Simulation summary

Formula, Space group, System, measured, Theory, Remark, Result
fcc Co, -, -, "saturation moment per atom 1.7 μB (fcc, approximate value)", DFT-PBE, -, magnetic moment 1.6 μB/atom
Bi2Te3, R-3m, "sheet, 2 layers", Bi2Te3 (R-3m): electron affinity 5.2 eV, PBE+rVV10L, -, electron affinity 4.5 eV
(110)-oriented VCoSi surface, F-43m, 5.7 Å film, -, DFT-PBE, -, surface energy 2.7 J/m2
Ag3Al5, Amm2, "neutral aluminum vacancy (site 1 of 4), 32-atom cell", -, DFT-PBEsol, -, mean outward shift of the defect site's first shell of neighbours -0.041 Å; largest shift of a host atom 0.086 Å
(001)-oriented TiNiGe surface, Pnma, 3.5 Å film, -, DFT-PBEsol, -, mean distance to the nearest neighbour 2.396 Å; distance between the film's outermost nuclei 2.306 Å; shortest distance between two atoms 2.291 Å
PtGa4, Ccce, -, -, optB88-vdW, doubtful, density of states within about 0.4 eV of the Fermi level 0.371 states/eV per atom
(111)-oriented Cs2SeBr6 surface, Fm-3m, 6.2 Å film, -, DFT (LDA), -, electron affinity 4.3 eV
TiAu2, I4/mmm, "niobium incorporated on the titanium sublattice, 1 in 9", -, MACE-MPA-0 (machine-learned potential), -, substitution energy 1.2 eV
BaZnOS, Cmcm, "(100) surface, 9.8 Å film", -, HSEsol, -, theoretical smallest direct gap 3.211 eV
(001)-oriented NiFe surface, P2/m, 14.4 Å film, -, CHGNet 0.3.0 (machine-learned potential), -, surface energy 1.1 J/m2
HfSnS2Se2, Pm, -, -, hybrid DFT (HSE06), doubtful: the gap is so narrow that the bands may be crossed or inverted, theoretical smallest direct gap 1.118 eV
(100)-oriented ordered Ge0.5Si0.5O2 surface, Cmmm, 6.1 Å film, -, DFT (r2SCAN), -, electron affinity 4.5 eV
GaBSb2, R3m, -, -, MACE-MPA-0 (machine-learned potential), -, volume 24 Å³/atom
Ti3NbAl2C2, P3m1, "nitrogen incorporated on the carbon sublattice (next to 3 Nb and 3 Ti), 1 in 8", -, r²SCAN+SOC, doubtful: it includes the strain energy of another functional's geometry, substitution energy -1.6 eV
AlB2-type ZrB2, -, "neutral zirconium vacancy, 24-atom cell, B-rich", -, DFT-PBEsol, doubtful: it includes the strain energy of another functional's geometry, formation energy 3.1 eV
Ga4TeSe3, Cm, -, -, MACE-MPA-0+D3(BJ) (machine-learned potential), -, shear modulus (Hill average) 19.64 GPa; Young's modulus (Hill average) 49.42 GPa; Poisson's ratio (Hill average) 0.258